Crystal	Symmetry	Case	Theory	Result
LiGe2Br5	Cm, #8	(510)-oriented surface	r2SCAN+rVV10	surface energy 0.19 J/m²
molybdenum mononitride	P63/mmc, #194	-	DFT (PBEsol)	intrinsic resistivity at 300 K 15.2 micro-ohm cm
AlIn3GeSiAs4	Pmn21, #31	-	r2SCAN+rVV10	volume 25.4 Å³/atom
MnCa8Ge	P4/nmm, #129	wavelength: 555, thickness: 10	DFT (r2SCAN)	smallest eigenvalue of the plasma frequency tensor 0.37 eV; intermediate-to-maximum principal plasma frequency ratio 1; reflectance R at λ = 555 nm 51 %; localised surface plasmon Q factor (−ε1/ε2) for 555 nm light 0.51; L* 77; colour coordinate a* -4
BeTaB	P-6m2, #187	(11-22)-oriented surface	DFT (r2SCAN)	WF 4.50 eV
Nb4Zr2Hf2AgBa4Rb3O24	Cmm2, #35	-	DFT (r2SCAN)	formation enthalpy -3.10 eV/atom
Co3GeSi5	Cmce, #64	-	DFT (r2SCAN)	volume 12.7 Å³/atom
V2Na5KO2S6	P21/m, #11	-	hybrid DFT (HSE06)	calculated Eg^dir 2.91 eV; ρ 2.22 g/cc; formation energy with respect to competing phases 12 meV/atom
lanthanum tungsten nitride	R3c, #161	temperature: 600, bands: hse06, carriers: holes, doping: 19	strained cells' stresses (r2SCAN)	longitudinal (P-wave) modulus fed into AMSET 258 GPa
NiNbH3	Cmcm, #63	-	DFT (r2SCAN)	charge-current spin polarization Pj (majority spin positive) 0.00 %; lowest Drude plasma frequency in any crystal direction 2.99 eV; maximum directional plasma frequency ωp,max 3.55 eV; resistivity scaling figure of merit ρ0 × λ 16.6 10⁻¹⁶ Ω m²; ρλ along the best axis 14.0 10⁻¹⁶ Ω m²; worst-axis ρλ product 19.3 10⁻¹⁶ Ω m²
AlAuTi	P63/mmc, #194	-	hybrid DFT (HSE06)	calculated band-gap energy 0.00 eV
AlHf4Se8	F-43m	-	Meep, on r2SCAN	image contrast of the mask's dense lines 97.5 %; best focus (BF) difference between two pitches on the photomask 5.5 nm